Calculated properties

* low-cristobalite SiO$_{2}$ (101) facet terminated by single silanols at 4.9/nm², C atom (in C5H5Mg; bonded to H, 2 C and Mg; one of 5 alike) of the adsorbed product of the step O-H* + MgCp2 → O-Mg(C5H5)* + CpH, coverage 0.61 per nm²: r²SCAN on r²SCAN+rVV10 geometries (remark: the product may have lower forms) ground-state partial charge on C from Bader analysis -0.21 e, Bader atomic charge q(C) in the core-hole final state, hole charge counted -1.27 e, gain in QTAIM electron population of the adsorbate due to the core hole (exaggerates the charge transfer) 0.06, range (max − min) of C 1s shifts over like atoms in the initial-state approximation 0.11 eV